Calculated properties

Task: estimate the r2SCAN+rVV10 result for the reaction MoOCl4 → MoOCl3* + Cl* at a full inhibitor layer of butylphosphonic acid (bound by BuPO3H2 → PC4H10O3* + ½ H2; 5.6 per nm²) on clean TiN (100) facet (1.78 nm² cell) (remark: not checked against measurements; a surface atom is drawn up, over an unknown barrier; from a constrained structure, not a true saddle; its electronic state is in doubt).
Answer: transition-state energy (relative to the separated reactants) 4.55 eV and shift of the transition-state energy by the inhibitor (inhibited less uninhibited surface, each at its best site) 10.00 eV

Task: estimate the PBE0-D3(BJ) on r2SCAN+rVV10 geometries result for the reaction Si-C + NH3 → Si-NH2 + H-C of one molecule with one Si-C bond in a-SiBCN containing 8 at.% H (Si₂₈B₂₄N₅₄C₈H₁₀ cell) (mean over 3 typical bonds) (remark: barely checked against measurements; the glass is a bond-switching model; this glass's gap and easiest reactions may be those of defects; probably about 0.2 eV too low, to judge by coupled cluster on molecules; many such bonds gave no path; at some sites the attacked bond doesn't fully break; the search may have missed a lower form; at some sites a higher saddle may lie on the way; at some sites the H passes by way of another atom).
Answer: transition-state energy (relative to the free gas and the empty glass) 4.91 eV

Task: estimate the optB88-vdW//r2SCAN+rVV10 result for the reaction MoOF4 → MoOF3* + F* on amorphous HfO₂ with 6.7 OH/nm² (1.19 nm² cell) (remark: r2SCAN+rVV10 missed its lab check on barriers; a higher saddle may lie on the way; one patch of a glass that a learned potential made; other bonds change too).
Answer: transition-state energy (relative to the separated reactants) -1.33 eV

Q: What does r2SCAN on r2SCAN+rVV10 geometries give for the reaction P=O + H2O → P(OH)-OH of one molecule with one P=O bond in borophosphosilicate glass with three B and two P to 14 Si (modelled as Si28B6P4O75) (at one 1.45 Å bond picked as typical, with the attacked P bonded to O at 1.45, O at 1.56, O at 1.57 and O at 1.61 Å, and the double bond's O to 1 P) (remark: barely checked against measurements; the glass is a bond-switching model; probably about 0.2 eV too low, to judge by coupled cluster on molecules)?
A: The transition-state energy (relative to the free gas and the empty glass) is 1.01 eV and the activation barrier (from the molecule's lowest state beside the bond) is 1.52 eV.

Q: What does ωB97M-V//r2SCAN+rVV10 give for the reaction Ru(dmbd)(CO)3 → Ru(dmbd)(CO)2* + CO (Ru(dmbd)(CO)3 = tricarbonyl(2,3-dimethylbutadiene)ruthenium) at a full inhibitor layer of butylphosphonic acid (bound by BuPO3H2 + OH* → PC4H10O3* + H2O; 3.4 per nm²) on amorphous SiO₂ with 4.1 OH/nm² (1.45 nm² cell) (remark: not checked against measurements; from a constrained structure, not a true saddle; one patch of a glass that a learned potential made; the slab has a lower form)?
A: The transition-state energy (relative to the separated reactants) is 4.34 eV and the activation barrier (from the adsorbed state) is 5.17 eV.

Task: estimate the rev-vdW-DF2 on r2SCAN+rVV10 geometries result for the reaction Si-CH3 + H2 → Si-H + CH4 of one molecule with one Si-CH3 bond in organosilicate glass (SiCOH) with CH3/Si = 1/3 (Si₃₀C₁₀O₅₅H₃₀ model) (at one 1.84 Å bond picked for a low transition state, with the attacked Si bonded to 3 O and 1 C, and the leaving C to 3 H and 1 Si at angles of 109°, 110° and 115° to the bond) (remark: barely checked against measurements; the glass is a bond-switching model; other bonds change too; probably about 0.2 eV too low, to judge by coupled cluster on molecules).
Answer: transition-state energy (relative to the free gas and the empty glass) 2.83 eV and activation barrier (from the molecule's lowest state beside the bond) 2.92 eV

Q: What does PBE0-D3(BJ) on r2SCAN+rVV10 geometries give for the reaction Si-CH3 + CH3OH → Si-OCH3 + CH4 of one molecule with one Si-CH3 bond in organosilicate glass (SiCOH) with CH3/Si = 2/3 (Si₂₇C₁₈O₄₅H₅₄ model) (at one 1.85 Å bond picked as typical, with the attacked Si bonded to 3 O and 1 C, and the leaving C to 3 H and 1 Si at angles of 111°, 111° and 111° to the bond) (remark: barely checked against measurements; the glass is a bond-switching model; probably about 0.2 eV too low, to judge by coupled cluster on molecules)?
A: The transition-state energy (relative to the free gas and the empty glass) is 1.93 eV and the activation barrier (from the molecule's lowest state beside the bond) is 2.32 eV.

Task: estimate the rev-vdW-DF2//r2SCAN+rVV10 result for the reaction O-H* + HfCl4 → O-HfCl3* + HCl at a full inhibitor layer of acetylacetone (enol) (bound by Hacac + OH* → C5H7O2* + H2O; 2.5 per nm²) on disordered RuO₂/Ru(0001) with 3.8 OH nm⁻², a stand-in for ruthenium's native oxide (1.57 nm² cell) (remark: not checked against measurements; from a constrained structure, not a true saddle; its electronic state is in doubt; one patch of a glass that a learned potential made; the true top may be higher).
Answer: transition-state energy (relative to the separated reactants) -0.80 eV, activation barrier (from the adsorbed state) 0.63 eV and shift of the transition-state energy by the inhibitor (inhibited less uninhibited surface, each at its best site) -0.14 eV

Task: estimate the r2SCAN+rVV10 result for the reaction Si-N + NH3 → Si-NH2 + H-N of one molecule with one Si-N bond in a-Hf₂Si₂O₅N₂ (lowest found in a search over such bonds) (remark: barely checked against measurements; a learned potential made the glass; probably about 0.2 eV too low, to judge by coupled cluster on molecules; the search is unsure in glasses with a metal; a higher saddle may lie on the way).
Answer: transition-state energy (relative to the free gas and the empty glass) -0.18 eV

Q: What does rev-vdW-DF2//r2SCAN+rVV10 give for the reaction [C2H3O2]* + Hf(NEtMe)4 → NEtMe* + [C2H3O2]Hf(NEtMe)3 (Hf(NEtMe)4 = tetrakis(ethylmethylamido)hafnium) at a full inhibitor layer of acetic acid (bound by AcOH + NH2* → C2H3O2* + NH3; 4.3 per nm²) on amorphous Si3N4 with 4.3 NH2 and 4.3 NH per nm² (1.16 nm² cell) (remark: not checked against measurements; from a constrained structure, not a true saddle; its edge-sharing tetrahedra may be unusually reactive; one patch of a glass that a learned potential made; the slab has a lower form)?
A: The transition-state energy (relative to the separated reactants) is 1.91 eV.

Task: estimate the rev-vdW-DF2//r2SCAN+rVV10 result for the reaction RuO4 → RuO3* + O* at a full inhibitor layer of 1,3-dimethylimidazol-2-ylidene (bound by IMe → C5H7N2* + ½ H2; 3.8 per nm²), less one molecule per cell, on clean Ru(0001) (1.57 nm² cell) (remark: not checked against measurements; from a constrained structure, not a true saddle; its electronic state is in doubt).
Answer: transition-state energy (relative to the separated reactants) -4.43 eV and shift of the transition-state energy by the inhibitor (inhibited less uninhibited surface, each at its best site) 0.11 eV

Task: estimate the rev-vdW-DF2 on r2SCAN+rVV10 geometries result for the reaction Si-O + HBr → Si-Br + H-O of one molecule with one Si-O bond in amorphous Si2N2O (at one 1.64 Å bond picked as typical, with the attacked Si bonded to 1 O and 3 N, and the leaving O to 2 Si at an angle of 126° to the bond) (remark: barely checked against measurements; a learned potential made the glass; probably about 0.2 eV too low, to judge by coupled cluster on molecules; the highest of 2 saddles).
Answer: transition-state energy (relative to the free gas and the empty glass) 2.98 eV and activation barrier (from the molecule's lowest state beside the bond) 2.68 eV

Q: What does HSE06-D3(BJ)//r2SCAN+rVV10 give for the reaction O-[C3H9Si]* + HfCl4 → O-HfCl3* + [C3H9Si]Cl at a full inhibitor layer of (dimethylamino)trimethylsilane (bound by SiMe3(NMe2) + H* → SiC3H9* + C2H7N; 3.4 per nm²) on amorphous TiO₂ with 4.1 OH/nm² (1.46 nm² cell) (remark: not checked against measurements; one patch of a glass that a learned potential made; the top may be a constrained point on the way into the layer)?
A: The transition-state energy (relative to the separated reactants) is -0.21 eV.

Q: What does r2SCAN+rVV10 give for the reaction Si-C + H2O → Si-OH + H-C of one molecule with one Si-C bond in amorphous Si₃₆N₂₂C₂₈H₅₄ (SiCN:H, [H] = 39 at.%) (at one 1.91 Å bond picked for a low transition state, with the attacked Si bonded to 1 N and 3 C, and the leaving C to 4 Si at angles of 99°, 102° and 108° to the bond) (remark: barely checked against measurements; the glass is a bond-switching model; other bonds change too; probably about 0.2 eV too low, to judge by coupled cluster on molecules; the highest of 3 saddles)?
A: The transition-state energy (relative to the free gas and the empty glass) is 0.83 eV and the activation barrier (from the molecule's lowest state beside the bond) is 1.07 eV.

Task: estimate the HSE06-D3(BJ)//r2SCAN+rVV10 result for the reaction Hf(NO3)4 → Hf(NO3)3* + NO3* on amorphous Al2O3 with 7.2 OH per nm² (1.11 nm² cell) (remark: r2SCAN+rVV10 missed its lab check on barriers; a lower path may exist; one patch of a glass that a learned potential made; other bonds change too; the slab has a lower form).
Answer: transition-state energy (relative to the separated reactants) -0.52 eV

Q: What does r2SCAN+rVV10 give for the reaction HfCp(NMe2)3 → C11H22HfN3* + H* (by C-H scission; HfCp(NMe2)3 = (cyclopentadienyl)tris(dimethylamido)hafnium) at a full inhibitor layer of ethanol (bound by EtOH → C2H5O* + ½ H2; 6.7 per nm²) on bare W(110) (1.48 nm² cell) (remark: not checked against measurements; an unconfirmed saddle)?
A: The transition-state energy (relative to the separated reactants) is 1.74 eV, the activation barrier (from the adsorbed state) is 2.51 eV and the shift of the transition-state energy by the inhibitor (inhibited less uninhibited surface, each at its best site) is 4.95 eV.

Q: What does r2SCAN+rVV10 give for the reaction Si-O + H2 → Si-H + H-O of one molecule with one Si-O bond in Si₃₆F₈O₆₈ model of FSG (SiOF) containing 7 atom % F (lowest found in a search over such bonds) (remark: barely checked against measurements; the glass is a bond-switching model; probably about 0.2 eV too low, to judge by coupled cluster on molecules)?
A: The transition-state energy (relative to the free gas and the empty glass) is 2.24 eV.

Q: What does rev-vdW-DF2//r2SCAN+rVV10 give for the reaction Ru(EtCp)2 → Ru(EtCp)* + EtCp* (Ru(EtCp)2 = bis(ethylcyclopentadienyl)ruthenium) at a full inhibitor layer of benzenethiol (bound by PhSH → C6H5S* + ½ H2; 5.4 per nm²) on clean Cu(111) (1.48 nm² cell) (remark: not checked against measurements; a surface atom is drawn up, over an unknown barrier; from a constrained structure, not a true saddle)?
A: The transition-state energy (relative to the separated reactants) is 3.29 eV, the activation barrier (from the adsorbed state) is 3.86 eV and the shift of the transition-state energy by the inhibitor (inhibited less uninhibited surface, each at its best site) is 3.19 eV.

Task: estimate the r2SCAN+rVV10 result for the reaction [C4H9O3P]H* + MoO2Cl2 → [C4H9O3P]MoO2Cl* + HCl at a full inhibitor layer of butylphosphonic acid (bound by BuPO3H2 + OH* → PC4H10O3* + H2O; 3.4 per nm²), less one molecule per cell, on amorphous MoO3 with 4.1 OH per nm² (a model of molybdenum's native oxide) (1.46 nm² cell) (remark: not checked against measurements; a structure isn't fully relaxed; from a constrained structure, not a true saddle; one patch of a glass that a learned potential made; the reference layer relaxed to a lower form).
Answer: transition-state energy (relative to the separated reactants) -0.03 eV and activation barrier (from the adsorbed state) 0.65 eV

Task: estimate the r2SCAN+rVV10 result for the reaction Si-H + HF → Si-F + H2 of one molecule with one Si-H bond in non-crystalline SiC hydrogenated to 42 at.% H (cell formula Si₄₀C₄₄H₆₀) (at one 1.51 Å bond picked as typical, with the attacked Si bonded to 1 H and 3 C, and the leaving H to 1 Si) (remark: barely checked against measurements; the glass is a bond-switching model; probably about 0.2 eV too low, to judge by coupled cluster on molecules).
Answer: transition-state energy (relative to the free gas and the empty glass) 1.22 eV and activation barrier (from the molecule's lowest state beside the bond) 1.59 eV

Task: estimate the rev-vdW-DF2//r2SCAN+rVV10 result for the reaction [C4H9S]* + HfCl4 → Cl* + [C4H9S]HfCl3 at a full inhibitor layer of butanethiol (bound by BuSH + OH* → C4H9S* + H2O; 5.6 per nm²), less one molecule per cell, on Cu native-oxide surrogate, Cu₂O(100) with 5.6 bridging OH per square nanometer (1.43 nm² cell) (remark: not checked against measurements; from a constrained structure, not a true saddle; the true top may be higher).
Answer: transition-state energy (relative to the separated reactants) 1.90 eV and activation barrier (from the adsorbed state) 2.26 eV

Q: What does r2SCAN+rVV10 give for the reaction Si-O + HF → Si-F + H-O of one molecule with one Si-O bond in amorphous SiOₓ with x = 1.75 (modelled as Si40O70) (at one 1.65 Å bond picked for a low transition state, with the attacked Si bonded to 3 O and 1 Si, and the leaving O to 2 Si at an angle of 135° to the bond) (remark: barely checked against measurements; the glass is a bond-switching model; probably about 0.2 eV too low, to judge by coupled cluster on molecules)?
A: The transition-state energy (relative to the free gas and the empty glass) is 0.16 eV and the activation barrier (from the molecule's lowest state beside the bond) is 0.69 eV.

Q: What does r2SCAN on r2SCAN+rVV10 geometries give for the reaction Zn-O + H2O → Zn-OH + H-O of one molecule with one Zn-O bond in a-InGaZnO₄ (at one 1.89 Å bond picked as typical, with the attacked Zn bonded to 4 O, and the leaving O to 2 Ga and 1 Zn at angles of 114° and 128° to the bond) (remark: barely checked against measurements; a learned potential made the glass; other bonds change too; probably about 0.2 eV too low, to judge by coupled cluster on molecules; the search is unsure in glasses with a metal; the attacked bond doesn't fully break)?
A: The transition-state energy (relative to the free gas and the empty glass) is 1.39 eV.

Q: What does optB88-vdW//r2SCAN+rVV10 give for the reaction O-H* + Hf(MeCp)2Me(OMe) → O-Hf(MeCp)2Me* + MeOH (Hf(MeCp)2Me(OMe) = methoxo(methyl)bis(methylcyclopentadienyl)hafnium) on hydroxylated m-ZrO₂(1̄11) surface (4.5 bridging OH/nm²) (1.33 nm² cell) (remark: r2SCAN+rVV10 missed its lab check on barriers; a lower path may exist)?
A: The transition-state energy (relative to the separated reactants) is -0.97 eV.